Simulation summary

SrAsH [P21/m], +0.8% biaxial strain in the (010) plane | HSE06 | calculated bandgap: 1.23 eV